{"formula": "adsorbed RuO₃ on Al-terminated RuAl(100) carrying 16.7 pre-adsorbed O per nm²", "case": "surface cell area 1.07 nm²", "xc": "rev-vdW-DF2", "remark": "the surface itself rearranges; the layer rearranges into a lower form than its reference; an adsorbed state may be short-lived; the layer has a lower arrangement that the search missed", "nearest surface Al distance from adsorbate Ru [angstrom]": 2.50, "nearest surface Al distance from adsorbate O [angstrom]": 1.78, "r_max(Ru–O), adsorbate-internal bonds [angstrom]": 2.00}